First-principles data

CH3OH(a) → CH2OH(a) + H(a) on the Mo(110) surface with a preadsorbed fluorine density of 7.1 atoms/nm², lateral cell area: 1.12 nm² by rev-vdW-DF2 (remark: this method missed its lab check on clean surfaces' barriers; the barrier may be too high, as the path starts above the reactants' lowest state; the layer rearranges into a higher form than its reference, and a lower one may exist; any barrier to entering the layer is left out) -> apparent activation barrier, referenced to the gas-phase reactant 0.09 eV
*CH3C(O)CHC(O)CH2O → *CH3C(O)CHC(CH2)O + *O over Cu(111) by RPBE//rev-vdW-DF2 -> ETS − EIS, with the adsorbed reactant as initial state 1.03 eV
the reaction TiCl4(g) + 3 SiH3N(CH3)2(g) → TiSi(s) + 3 HN(CH3)2(g) + 2 SiCl2(g) + 3 H2(g) by ωB97M(2) with measured sublimation enthalpies and rev-vdW-DF2's formation energy of the solid (remark: the same calculation in ωB97M-V missed its lab check) -> ΔrH(298 K) 3.32 eV
Ta in Im-3m, No. 229, unsupported (110) film with a thickness of 0.7 nm, made, 3-atomic-layer slab, ordered Cl adsorption on the top side at a coverage of 6.5 × 10¹⁴ atoms/cm² by DFT-r2SCAN (remark: not checked against measurements) -> E_ads per Cl atom (vs. ½ Cl2, negative = exothermic, ZPE excluded) -3.47 eV
H-passivated Si(001)-(2×1) with nonrebonded SB step edges, reaction SiHSiH3(g) + H* → SiH2(SiH3)* (insertion in a surface bond) at a surface Si atom at a step's edge, lateral cell area of 4.73 nm² by ωB97M-V//r²SCAN+rVV10 (remark: not checked against measurements; a structure isn't fully relaxed) -> energy of the product relative to the separated reactants -2.36 eV
GaAs in F-43m, No. 216, Bi_As at the Ga core of the 90° Shockley partial dislocation, Burgers vector 1/6⟨112⟩, line along ⟨110⟩, glide plane (111), core structure: glide set, with the double-period reconstruction, one defect per 16.0 Å of line by DFT-r2SCAN -> shortest interatomic distance from Bi in the bulk crystal (charge state 0) 2.64 angstrom, q_Löwdin(Bi), bulk, defect charge 0 0.20 e, relaxation volume in the bulk, charge state 0 15.7 Å³
RuTi in Pm-3m, No. 221, H_i defect, p(H2) = 1 bar, compound formation neglected by RPBE on rescaled r²SCAN geometries (remark: not checked against measurements) -> log10 of the hydrogen solubility (atoms per host atom) at 100 °C -11.6, log10 of the hydrogen solubility (atoms per host atom) at 400 °C -7.6, log10 of the hydrogen solubility (atoms per host atom) at 800 °C -5.8
Si-site-doped SiGe (F-43m) with 3.7×10²⁰ In atoms per cm³ (1.56% of that sublattice), neutral dopants arranged periodically in an ordered alloy, fixed undoped r2SCAN cell, without spin-orbit interaction by LAK on r²SCAN geometries (remark: the same calculation in HSE06 missed its lab check) -> hole effective mass from the plasma frequency 0.347 m0, Drude plasma frequency 1.21 eV
isolated system of one neutral niobium atom and one neutral palladium atom, lowest-energy electronic solution found, vs. two non-interacting atoms by scalar-relativistic ωB97M-V (remark: not checked against measurements) -> potential energy of interaction with the atoms 1.3 Å apart 44.01 eV, potential energy of interaction with the atoms 1.4 Å apart 26.34 eV, potential energy of interaction with the atoms 1.5 Å apart 15.31 eV, potential energy of interaction with the atoms 1.6 Å apart 8.477 eV, potential energy of interaction with the atoms 1.8 Å apart 1.756 eV, potential energy of interaction with the atoms 2 Å apart -0.768 eV
NH2 adsorbed on the hydrogen-terminated Si0.5Ge0.5(100) surface with a (2×1) dimer reconstruction and a single H on each dimer atom, non-dissociative adsorption, θ = 0.82 nm⁻² by rev-vdW-DF2//r²SCAN+rVV10 (remark: not checked against measurements; one random arrangement of the alloy; a bond of the surface opens) -> E_ads (negative for stable adsorption) -2.02 eV
clean amorphous InGaZnO4 surface, C atom (in C5H5Mg; bonded to H and 2 C, and to Zn of the surface) of reacted MgCp2 (split into C5H5Mg (on O and Zn) and C5H5 (on In)), surface coverage 0.86 nm⁻² by HSE06 ΔSCF on r²SCAN+rVV10 geometries (remark: not checked against measurements; one small patch, and a learned potential made the glass; other products may be lower) -> C 1s core-level shift (CLS) referenced to the C atom with H, 2 C and Mg neighbors in an isolated MgCp2 molecule 0.00 eV
Bi_ad on free-standing ML 2H-MoS2 by DFT-HSE06 (remark: lacks dispersion, which matters here; such sites, shapes and spins missed their lab check) -> minimum Bi–S distance for defect charge 0 3.79 angstrom, h_Bi above the outer atomic plane (q = 0) 3.32 angstrom, net Bader charge of Bi in the 0 charge state 0.09 e
previously adsorbate-free (110) face of rutile-structure SnO2 in which 2 chlorine atoms take the place of each of 4.7 oxygen atoms per nm², A = 1.29 nm² per surface cell by r²SCAN+rVV10 (remark: sensitive to the slab's thickness) -> total number of ruptured back bonds in the cell 0.0
the reactant complex of the gas-phase oxidative addition Ir(C2H4)Cp + NH3 → IrH(C2H4)(NH2)Cp, singlet by r²SCAN-D4//ωB97X-D3(BJ) (remark: not checked against measurements) -> H(298 K) − ΣH(free reactants, 298 K) -115.9 kJ mol⁻¹
adsorbate-free Ir (111) facet, Mo atom (bonded to 6 F, and to Ir of the surface) of intact adsorbed MoF6, surface coverage 0.98 nm⁻² by r²SCAN on r²SCAN+rVV10 geometries (remark: partly dissociated, with a bond stretched by over 18%) -> ground-state Bader charge of Mo 2.60 e, Bader charge of Mo with the core hole (hole charge included) 2.17 e, adsorbate Bader electron gain in the core-hole state (overstates charge transfer) 1.19
ZnO in P63mc, No. 186, wurtzite, uniaxial tension along [2-1-10], all other stress components relaxed by DFT-r2SCAN -> ε_trans (⊥ load, ⊥ [0001]) at ε_axial = +1% -0.5 %, ε_trans (⊥ load, ⊥ [0001]) at ε_axial = +2.5% -1.2 %, ε_trans (⊥ load, ⊥ [0001]) at ε_axial = +5% -2.5 %, ε_trans (⊥ load, ⊥ [0001]) at ε_axial = +7.5% -3.8 %, ε_trans (⊥ load, ⊥ [0001]) at ε_axial = +10% -5.1 %, ε_trans (⊥ load, ⊥ [0001]) at ε_axial = +12.5% -6.6 %
TaSi2 in P6222, Ni on Ta's site by LAK + defect scattering theory (remark: not checked against measurements) -> orientationally averaged specific residual resistivity (dilute limit) 82.5 μΩ cm per at.%
the gas-phase dissociation GaH2Me⁻ → GaHMe⁻ + H by ωB97M-V//ωB97X-D3(BJ) (remark: not checked against measurements) -> dissociation energy D_0 2.43 eV
a-InGaZnO (In:Ga:Zn = 1:3:6), O atom (bonded to 1 Ga and 2 Zn; 3.78 Å from the defect) at interstitial H (charge -1; as a hydroxyl; nearest metals Zn at 2.4 Å, Ga at 2.4 Å, Zn at 2.6 Å, Ga at 2.9 Å and Zn at 3.2 Å) by DFT-r2SCAN (remark: not checked against measurements; a learned potential made the glass; it may ionize in a larger cell; metals trap two of the electrons, and in HSE06 such forms are almost never as stable as charge +1; without the cell's charged background, about 0.2 eV higher per unit of positive charge; with the core hole its sign may differ) -> O 1s BE shift (initial state only) vs. mean O BE of the defect-free film -0.35 eV, initial-state O 1s core-level shift (CLS) from the same atom's binding energy in the pristine structure -0.56 eV
Mg-doped wurtzite Al0.75Sc0.25N with 6.25% cation substitution and compensating N vacancies on 2.08% of N sites, fully relaxed Al33Sc12Mg3N47 supercell, one special quasi-random structure by DFT-r2SCAN -> static dielectric tensor component ε11 = ε22 at constant strain (3 ∥ c) 9.21, static dielectric constant along c at fixed strain 12.79
hydrogenated amorphous silicon carbide (SiC:H) with 42% H (modelled as Si40C44H60), reaction Si-Si + HF → Si-F + H-Si of one molecule with one Si-Si bond, at one 2.47 Å bond picked for a low transition state, with the attacked Si bonded to 3 C and 1 Si, and the leaving Si to 3 C and 1 Si at angles of 101°, 110° and 119° to the bond by PBE0-D3(BJ) on r²SCAN+rVV10 geometries (remark: the same calculation in r2SCAN+rVV10 missed its lab check on reaction energies; the glass is a bond-switching model) -> product-state energy with the free molecule plus empty glass as the zero of energy (negative = more stable) -0.99 eV
Ge(100) slab with H surface coverage of 12.5 atoms per square nanometre, built from the bare p(2×2) surface with buckled dimers, removal of one surface atom as GeH4(g), A = 1.28 nm² per surface cell by HSE06//r²SCAN+rVV10 (remark: not checked against measurements; a rebuilt layer, which a real surface needn't reach; an upper bound) -> energy of removal at the most favourable site found, using surface ligands where any are needed 0.95 eV
yttrium-doped wurtzite Al0.67Sc0.33N (8.33% of cation sites), (0001) film, εxx = εyy = -1%, single SQS cell (Al28Sc16Y4N48) by r²SCAN+rVV10 (remark: not checked against measurements) -> static dielectric tensor component ε11 = ε22 at constant strain (3 ∥ c) 10.01, static dielectric constant along c at fixed strain 13.26
a-InGaZnO (In:Ga:Zn = 3:1:2), In atom (bonded to 6 O; 3.89 Å from the defect) at interstitial H (charge -1; as a hydroxyl; nearest metals Zn at 2.5 Å, Ga at 2.6 Å, Zn at 2.6 Å, Zn at 2.6 Å and In at 2.7 Å) by LAK on r²SCAN geometries (remark: such values missed their lab check, which had only other elements; a learned potential made the glass; it may ionize in a larger cell; metals trap two of the electrons, and in HSE06 such forms are almost never as stable as charge +1; includes a lasting rearrangement of the glass; the sign means little, as η is near 1) -> C_Q(¹¹⁵In) 168 MHz
bare RuAl(110), surface Al atom (bonded to 6 Ru and 3 Al, and to C and Ru of the adsorbate; level with the adsorbate-free surface's top heavy atom) beside intact adsorbed tricarbonyl(2,3-dimethylbutadiene)ruthenium, coverage 1.00 per nm² by r²SCAN ΔSCF on r²SCAN+rVV10 geometries (remark: its lab check passed, but had no case like this; its calibration, in a metal, may not carry over; at best metastable, as a reacted form is lower) -> binding energy of the Al 2p3/2 photoemission line (zero at the Fermi level, calibrated using one measured line) 72.07 eV
reaction Ru(EtCp)(dmpd)* + O* → Ru(cyclo[C(CHCH3)CHCHCHCH])(dmpd)* + OH* on Ru(0001) precovered with 5.0 O per nm², 1.59 nm² cell, dmpd: 2,4-dimethylpentadienyl by rev-vdW-DF2 (remark: this method missed its lab check on clean surfaces' barriers; no saddle, and the path may rise further) -> barrier along the proposed path, relative to the separately adsorbed reactants 1.36 eV
the Σ17 (334)[1-10] symmetric tilt grain boundary in CsCl-type NiAl by r²SCAN + Landauer transport (remark: this method missed its lab check on pure metals' clean boundaries) -> resistance-area product 0.601 fΩ m², mean electron reflection probability 39.2 %, Landauer conductance divided by cross-sectional area 0.6525 ×10¹⁵ S/m²
hydroxylated m-HfO2(-111) with 2.3 terminal OH, 2.3 bridging OH and 2.3 adsorbed H2O per nm², band of the bend of OH bonded to Hf (3 modes per cell), A_cell = 1.3 nm² by DFT-PBEsol (remark: not checked against measurements) -> surface-normal component of the infrared intensity per cell 91 km/mol
Cu2O(100) with 5.6 bridging OH per nm² (a model of copper's native oxide), reaction O-H* + MoCl5 → O-MoCl4* + HCl at a full inhibitor layer of (dimethylamino)trimethylsilane (bound by SiMe3(NMe2) + H* → SiC3H9* + C2H7N; 2.8 per nm²), 1.43 nm² cell by r²SCAN+rVV10 (remark: not checked against measurements; an unconfirmed saddle) -> TS energy relative to separated reactants 1.04 eV, ΔETS, inhibited minus uninhibited surface, each at its best site 3.28 eV
β-Si3N4, Zr_Si defect, defect charge q = 0, n_def = 1 × 10^20 cm^-3, orientation-averaged by r²SCAN + T-matrix and Boltzmann transport (remark: this method missed its lab check; may not be converged in the phonon mesh; this method makes the pure crystal's conductivity far too high; a defect's relative effect may be much too large) -> reduction in lattice thermal conductivity at 300 K 67 %
α-Al2O3 in R-3c, No. 167, nearest-neighbor O_i–O_i pair, charge -1, spin 1/2, about C1 symmetry, nucleus: O with 4 Al at 1.83 to 1.99 Å, 2.29 Å from the atom with the most spin by DFT-HSE06 (remark: this charge is never the stable one) -> oxygen-17 hyperfine interaction tensor eigenvalue closest to zero -6.82 MHz, ¹⁷O A-tensor eigenvalue of intermediate magnitude -6.97 MHz, largest-magnitude principal value of the ¹⁷O hyperfine tensor -16.8 MHz, core-polarization contribution to the ¹⁷O isotropic hyperfine coupling constant 2.29 MHz
brookite TiO2 with 4 Al for Ti and 4 Sb for Ti in 8 formula units, lowest arrangement found, stress-free, space group Pca21 by r²SCAN+rVV10 (remark: not checked against measurements; the brookite cell's phonons weren't tested) -> average Sb bond length 1.979 angstrom, effective number of nearest neighbors around Sb 5.9, average Al bond length 1.904 angstrom, effective number of nearest neighbors around Al 5.9